When Au3ClLa4O4 (space group No. 38) is calculated with r²SCAN, the mean electron effective mass is 0.89 electron masses.
When BaYBi (space group I4/mmm) is calculated with r2SCAN+rVV10, the states at Fermi level with spin-orbit coupling is 0.68 per eV per atom.
We ran r²SCAN on Ti2Co2Ga (space group P4/mbm) and found that its net magnetic moment is 0.00 μB per atom.
We ran r2SCAN+U on Ba6Ni7F26 (space group Immm) and found that its hole mass (along b) is 3.6 m_e and its hole mass (along a) is 7.3 m_e.
We ran r²SCAN on Ga4NiPd2Sr (space group No. 166) and found that its resistivity times mean free path along worst axis is 41.7 ×10⁻¹⁶ Ω m².
When TlNiCl3 (space group P63/mmc) is calculated with r2SCAN+U, the electrons per atom (filled shells, Tl 6s) is 2.0, the band centre from the valence band top (filled shells, Tl 6s) is -2.87 eV, the electrons per atom (filled shells, Tl 6p) is 0.7, the electrons per atom (filled shells, Ni 3d) is 8.3, the band centre from the valence band top (filled shells, Ni 3d) is -2.95 eV and the electrons per atom (filled shells, Cl 3p) is 5.5.
We ran HSE on C21H30AgF6Sb (space group No. 146) and found that its theoretical band gap is 4.63 eV.
When Bi2Sr2Zn (space group No. 57) is calculated with r2SCAN+rVV10, the electron density of states mass is 1.8 m_e, the effective density of conduction states at 300 K is 6.3e+19 per cm³, the distance to the next conduction band is 0.00 eV, the hole mass is 0.16 m_e, the hole density of states mass is 0.23 m_e and the effective density of valence states at 300 K is 2.7e+18 per cm³.
When Bi2PSeSr6 (space group No. 14) is calculated with r2SCAN+rVV10, the electrons per atom (filled shells, Se 4p) is 5.4 and the band centre from the Fermi level (filled shells, Se 4p) is -4.08 eV.
When Bi2GeLa6Te3 (space group No. 12) is calculated with r2SCAN+rVV10, the elastic constant (C11) is 129 GPa, the elastic constant (C12) is 17.5 GPa, the elastic constant (C13) is 22.2 GPa, the elastic constant (C22) is 99.0 GPa, the elastic constant (C23) is 56.5 GPa and the elastic constant (C33) is 91.9 GPa.
When CsH2Se2Tl (space group No. 87) is calculated with r2SCAN+rVV10, the mean Bader charge (Cs) is 0.78 e, the mean Bader charge (Tl) is 0.54 e, the mean Bader charge (H) is -0.11 e and the mean Bader charge (Se) is -0.55 e.
We ran r2SCAN+rVV10 shifted to the HSE06 gap on AuBaLaSe3 (space group No. 11) and found that its refractive index at 589 nm (along b) is 2.95, its refractive index at 589 nm (along c) is 2.93 and its refractive index at 589 nm (perpendicular to the bc plane) is 3.09.
When NbRh2Ta (space group No. 123) is calculated with r²SCAN, the volume is 15.6 Å³ per atom.
When Gd2O9W2 (space group No. 60) is calculated with r²SCAN, the theoretical band gap is 2.77 eV.
We ran r²SCAN on LaAgAu (space group P-6m2) and found that its absorption of a small sphere in water (400 to 700 nm) is 37 μm²/μm³ and its absorption of a small sphere in water (700 to 1350 nm) is 3.9 μm²/μm³.
We ran r²SCAN on Ca2Ge3Rh4Sb (space group No. 115) and found that its interband ε2 (0.5 eV) is 66, its interband ε2 (0.75 eV) is 48, its interband ε2 (1 eV) is 30, its interband ε2 (1.25 eV) is 29, its interband ε2 (1.5 eV) is 29 and its interband ε2 (2 eV) is 12.
When NbV4W3 (space group No. 47) is calculated with r²SCAN, the resistivity times mean free path along worst axis is 7.88 ×10⁻¹⁶ Ω m².
We ran r2SCAN+rVV10 on C18H8Cl2CuI2N2O2 (space group P21/c) and found that its electrons per atom (filled shells, C 2p) is 2.5, its band centre from the valence band top (filled shells, C 2p) is -5.70 eV, its electrons per atom (filled shells, O 2p) is 4.7, its band centre from the valence band top (filled shells, O 2p) is -4.18 eV, its electrons per atom (filled shells, I 5p) is 4.9 and its band centre from the valence band top (filled shells, I 5p) is -2.27 eV.
When LaS4Sc2Y (space group No. 10) is calculated with r²SCAN, the states at the Fermi level is 0.50 per eV per atom.
When GaLuPd (space group No. 62) is calculated with r²SCAN, the states at the Fermi level per eV per atom of its element (Lu 5d) is 0.57, the states at the Fermi level per eV per atom of its element (Lu 4f) is 0.003, the states at the Fermi level per eV per atom of its element (Pd 4d) is 0.19, the states at the Fermi level per eV per atom of its element (Ga 4s) is 0.041 and the states at the Fermi level per eV per atom of its element (Ga 4p) is 0.57.
When F6KRh (space group No. 148) is calculated with r²SCAN, the nearest neighbours (Rh–F) is 1.87 Å and the nearest neighbours (K–F) is 2.83 Å.
When AgAu2Mg (space group No. 59) is calculated with r²SCAN, the formation energy is -0.36 eV per atom.
We ran r²SCAN on Na2LiP3O9·4H2O (space group No. 2) and found that its bulk over shear modulus is 1.90, its longitudinal sound speed is 5.01 km/s, its transverse sound speed is 2.79 km/s, its mean sound speed is 3.11 km/s, its Debye temperature is 422 K and its minimum lattice thermal conductivity is 1.2 W/(m K).
We ran r²SCAN on Ca8LaPd6 (space group No. 148) and found that its interband ε2 (0.5 eV) is 61, its interband ε2 (0.75 eV) is 52, its interband ε2 (1 eV) is 40, its interband ε2 (1.25 eV) is 25, its interband ε2 (1.5 eV) is 13 and its interband ε2 (2 eV) is 9.7.
We ran r2SCAN+rVV10 on recoil-free γ-ray resonance absorption by antimony-121 in As2Ca5Sb2 (space group No. 64) and found that its isomer shift against InSb (Sb) is 0.89 mm/s, its quadrupole coupling (Sb) is -20.13 mm/s, its field gradient Vzz (Sb) is 45.9 ×10²¹ V/m² and its field gradient's asymmetry (Sb) is 0.08.
We ran r²SCAN on Na3CaMg3AlF14 (space group R-3m) and found that its quadrupole coupling size (Ca) is 5.09 MHz, its highest NQR line (Ca) is 1.09 MHz, its field gradient Vzz (Mg) is -0.82 ×10²¹ V/m², its field gradient's asymmetry (Mg) is 0.94, its quadrupole coupling size (Mg) is 3.96 MHz and its highest NQR line (Mg) is 1.06 MHz.
When ZrV2Ga2 (space group I4/mmm) is calculated with r²SCAN, the unscreened plasma energy of free electrons is 3.63 eV, the least unscreened plasma energy over polarisations is 3.01 eV, the lowest plasmon is 17.31 eV, the sunlight absorbed by an opaque piece is 45 %, the daylight through a 10 nm film is 19 % and the width of hyperbolic range is 0.00 eV.
We ran r2SCAN+U shifted to the HSE06 gap on Cl6Li2U (space group No. 162) and found that its refractive index at long wavelengths is 1.80, its electronic permittivity is 3.22, its refractive index at 589 nm is 1.83, its birefringence at long wavelengths is 0.005, its birefringence at 589 nm is 0.006 and its Abbe number is 32.
When C16H13FN2O6 (space group No. 4) is calculated with r2SCAN+rVV10, the field gradient Vzz (F) is 28.9 ×10²¹ V/m² and the field gradient's asymmetry (F) is 0.11.
We ran r²SCAN on Al2Cu4TiZn (space group No. 141) and found that its colour CIELAB (L*) is 79, its colour CIELAB (a*) is 1, its colour CIELAB (b*) is -1 and its colour CIELAB (C*) is 1.
We ran r²SCAN on AlInLa4Zn2 (space group No. 166) and found that its states at the Fermi level is 1.03 per eV per atom.
When NiO8Te3Zn (space group No. 5) is calculated with r2SCAN+U shifted to the HSE06 gap, the refractive index at 589 nm (at 33° from a) is 2.04, the refractive index at 589 nm (along b) is 2.06 and the refractive index at 589 nm (at 25° from c) is 2.19.